{"formula": "cation-codoped polar orthorhombic ZrO2 containing Sr (6.25% of cation sites) and Nb (12.5% of cation sites)", "case": "fully relaxed at zero stress, one Zr26Nb4Sr2O64 special quasirandom structure, uniform switching path that exchanges the polar and spacer layers", "xc": "r2SCAN+rVV10", "remark": "this method missed its lab check; real films switch at far lower fields", "intrinsic Ec from the steepest slope of the path (forward) [MV/cm]": 5.8, "Ec (intrinsic, max. path slope, backward) [MV/cm]": 6.6}
{"formula": "amorphous In-Ga-Zn oxide (In:Ga:Zn = 1:1:4)", "case": "Zn atom (bonded to 4 O at 1.92 to 2.14 Å), defect-free, quenched sample 6", "xc": "DFT-r2SCAN", "remark": "such values missed their lab check; a learned potential made the glass", "C_Q(⁶⁷Zn) [MHz]": 21.6, "EFG tensor asymmetry": 0.50}
{"formula": "Si(100)-(2×1) with the dangling bond of each dimer atom saturated by H", "case": "band of the C-C stretch of CH bonded to two C (mixed with the bend of CH bonded to two C; the highest in wavenumber of 4 such; 2 modes per cell) at the reacting site after the step Si-H* + SiPh(OMe)3 → Si-SiPh(OMe)2* + MeOH, cell covering 1.2 square nanometres", "xc": "DFT-PBEsol", "remark": "not checked against measurements; the product may have lower forms; rough, from few k-points", "absolute IR intensity A per cell (E ∥ surface, both directions summed) [km/mol]": 2.5}
{"formula": "InGaZnO4", "sg": "P2/m", "case": "complex of a Ga vacancy defect and W at the In position (Vac_{Ga}–W_{In}), Ga and Zn ordered in rows, charge -1, spin 1/2, on the In site with 6 O at a mean 2.19 Å, about C1 symmetry, nucleus: In with 6 O at 2.13 to 2.31 Å, 3.34 Å from the atom with the most spin", "xc": "r2SCAN on HSE06 geometries", "remark": "sensitive to the k-mesh", "¹¹⁵In nuclear quadrupole coupling constant [MHz]": 237, "spin-up minus spin-down electron count in the atom's Voronoi cell [electrons]": 0.018}
{"formula": "rutile MgF2", "sg": "P42/mnm", "case": "interstitial Fe", "xc": "r2SCAN with HSE06 band edges", "remark": "a lower state may be missing; less sure for a partly filled d or f shell; the host's gap may be too narrow; the guest may have taken a host atom's site", "transition level (1+/1-) above Ev [eV]": 8.06, "transition level (1+/1-) below Ec [eV]": 1.41}
{"formula": "net deposition reaction of TiSi2(s) from Ti(N(CH3)2)4(g) and 6 SiH2I2(g), releasing 4 SiHI3(g), 4 CH3NCH2(g) and 6 H2(g)", "xc": "optB88-vdW//rev-vdW-DF2", "remark": "this method missed its lab check, putting depositions too far uphill", "reaction energy from total electronic energies [eV]": 4.98, "reaction free energy at 200 °C with each gas at 1 bar [eV]": 0.13, "reaction free energy at 300 °C with each gas at 1 bar [eV]": -0.72, "reaction free energy at 400 °C with each gas at 1 bar [eV]": -1.58}
{"formula": "YCl3 + SiCl3 → YCl2 + SiCl4 TS (abstraction, gas phase)", "case": "doublet pathway", "xc": "ωB97X-D3(BJ)", "integrated spin density on the atoms of reactant 1": 0.18}
{"formula": "β-Si3N4", "sg": "P6_3/m", "case": "complex of P at the Si position and Mg at the Si position (P_{Si}–Mg_{Si}), charge +1, spin 1, about C1 symmetry, nucleus: N with 2 Si at 1.74 Å and 1 Mg at 1.98 Å, with the most spin", "xc": "DD-PBE0 on HSE06 geometries", "¹⁴N isotropic hyperfine coupling constant [MHz]": 11.5, "dipolar hyperfine coupling T of ¹⁴N (A∥ = A_iso + 2T) [MHz]": 18.1, "¹⁴N nuclear quadrupole coupling constant [MHz]": 5.09, "spin-up minus spin-down electron count in the atom's Voronoi cell [electrons]": 0.750}
{"formula": "a free-standing (101) film of 6 cation layers cut from rutile (P42/mnm) GeO2", "case": "2×1 cell, with 2 × (O replaced by NH) on each face per 46 Å² cell", "xc": "r2SCAN+rVV10", "remark": "not checked against measurements", "avg. bond length of surface O (CN = 3) [Å]": 1.93, "average Bader charge of 3-fold coordinated surface O [e]": -1.28}
{"formula": "*COOH → *CO2 + *H on the Hf/N-terminated HfN(100) facet", "xc": "RPBE//rev-vdW-DF2", "remark": "not checked against measurements", "reaction energy with each species adsorbed separately [eV]": -0.58}
{"formula": "amorphous ternary oxide containing indium and zinc in a mole ratio of 1 to 5", "case": "Zn atom (bonded to 4 O; 3.39 Å from the defect) at an O vacancy holding one H (charge +1; as H on metal; the missing O was bonded to 4 Zn; nearest metals Zn at 1.9 Å, Zn at 2.0 Å, Zn at 2.0 Å, Zn at 2.6 Å and In at 3.0 Å)", "xc": "LAK on r2SCAN geometries", "remark": "such values missed their lab check; a learned potential made the glass", "C_Q(⁶⁷Zn) [MHz]": 19.1}
{"formula": "HfZrO4", "sg": "Pc", "case": "Rh on Hf's site, net spin 1 μB at charge -4 and 0 μB at charge -5, in a metastable form at charge -5", "xc": "DD-r2SCAN", "remark": "it has rearranged away from the named sites; one charge is never the lowest (negative U); the host also self-traps holes; such values missed their lab check", "vertical luminescence energy for valence-band hole capture, initial defect charge -5 [eV]": 4.44}
{"formula": "Sr-Hf codoped zincblende GaN with 4.17% and 4.17% of the cations replaced, respectively", "case": "zero stress, one Ga44Sr2Hf2N48 special quasirandom structure (SQS)", "xc": "DFT-r2SCAN", "remark": "not checked against measurements", "energy above the wurtzite phase [meV per formula unit]": 37.7}
{"formula": "MgO", "case": "complex of N at the O position and B at the Mg position (N_{O}–B_{Mg}), charge -1, spin 1/2, about Cs symmetry, nucleus: O with 1 B at 1.50 Å and 5 Mg at 2.10 to 2.35 Å, 1.5 Å from the atom with the most spin", "xc": "r2SCAN on HSE06 geometries", "remark": "this charge is never the stable one; in a test radical the isotropic part was over 25% off the all-electron value", "Fermi contact hyperfine coupling a_iso of ¹⁷O [MHz]": -101, "uniaxial hyperfine constant b of the oxygen-17 nucleus (A∥ = a + 2b) [MHz]": -7.73}
{"formula": "CaF2", "sg": "Fm-3m", "case": "complex of O at the F position and Na at the Ca position (O_{F}–Na_{Ca}), charge +2, Cs symmetry, atom: the defect's Na, with 5 F and 1 O as neighbours", "xc": "DFT-r2SCAN", "remark": "the structure may be metastable in r2SCAN; the structure changed as it relaxed", "highest local vibrational mode (LVM) frequency with only this atom allowed to move [cm⁻¹]": 304, "middle principal Einstein frequency of the atom with the rest of the lattice held fixed [cm⁻¹]": 286, "ν̃_E (softest axis, all other atoms fixed) [cm⁻¹]": 245}
{"formula": "the reaction Ir(CH2CH)(C2H4)* → Ir(C2H4)* + CH2CH* on Ir(100)", "xc": "r2SCAN+rVV10//rev-vdW-DF2", "remark": "this method puts whole depositions too far uphill", "reaction energy with each species adsorbed separately [eV]": -0.27}